DFT results

Compound, Symmetry, Case, Functional, Remark, Result
Ba3As2P4N8O6, P-1, +2.4% uniaxial strain along [001], r2SCAN, without LO-TO splitting, ω_max(Γ) 1183 cm⁻¹
tetragonal Ru3InSi2, P4/mmm, -, PBEsol, -, ρ_0λ within the basal plane 9.597 10⁻¹⁶ Ω m²; ρλ figure of merit for c-axis transport 15.52 10⁻¹⁶ Ω m²; Poisson's ratio (Hill) 0.319; polycrystalline P-wave velocity 6.027 km s⁻¹; transverse elastic wave velocity in the polycrystal 3.106 km s⁻¹; θ_D^el 433.6 K